Calculated properties

1. ordered HgS0.2Se0.8 (I-4, tetragonal): Stillinger-Weber (force field) min. optical phonon freq. at Γ (imag. as negative) 61.50 cm⁻¹
2. Nb2Ru (P-3m1, trigonal), at 2 GPa: DFT-HSE06 min. optical phonon freq. at Γ (imag. as negative) 186.3 cm⁻¹
3. AlB2N3 (I-4m2), -0.5% biaxial strain in the (001) plane: DFT-r2SCAN min. optical phonon freq. at Γ (imag. as negative) 346.4 cm⁻¹, orientation-averaged phonon thermal conductivity at 300 K 193.6 W/m·K, basal-plane (⊥ c) lattice thermal conductivity at T = 300 K 223.6 W/m·K, average κL at 300 K (isotopically pure) 208.4 W/m·K
4. Y3LuB4 (Cm, monoclinic), biaxial ε∥ = +0.8%, (001) plane: DFT-PBEsol min. optical phonon freq. at Γ (imag. as negative) 115.9 cm⁻¹
5. Ga2Al2N3As (Cmm2, orthorhombic): DFT-HSE06 min. optical phonon freq. at Γ (imag. as negative) 139.6 cm⁻¹
6. Ta5Rh (P4/mmm, tetragonal), biaxial ε∥ = -2%, (001) plane: PET-OMat-S (machine-learned potential) min. optical phonon freq. at Γ (imag. as negative) 70.97 cm⁻¹
7. BaAuSn (P63/mmc): HSEsol min. optical phonon freq. at Γ (imag. as negative) 35.05 cm⁻¹
8. MgYCu2 (Fm-3m, cubic): DFT (LDA) min. optical phonon freq. at Γ (imag. as negative) 84.64 cm⁻¹